Calculated properties

PtAu15 in P-6m2 / PBEsol / lowest optical-branch frequency at the BZ center (negative for an imaginary mode) 29.14 cm-1